{"compound": "gas-phase reaction Lu(OEt)3 → Lu(OH)(OEt)2 + C2H4", "method": "transition-state theory on r2SCAN-D4//PBE0-D3(BJ)", "remark": "not checked against measurements", "log10 of the high-pressure rate constant in s⁻¹ (200 °C)": -16.2, "log10 of the high-pressure rate constant in s⁻¹ (300 °C)": -11.0, "log10 of the high-pressure rate constant in s⁻¹ (400 °C)": -7.3}
{"compound": "the gas-phase reaction GeH3(iPr) → GeH2 + C3H8", "method": "transition-state theory on CCSD(T)//PBE0-D3(BJ)", "remark": "not checked against measurements", "log10 of the high-pressure rate constant in s⁻¹ (200 °C)": -13.1, "log10 of the high-pressure rate constant in s⁻¹ (300 °C)": -8.4, "log10 of the high-pressure rate constant in s⁻¹ (400 °C)": -5.1}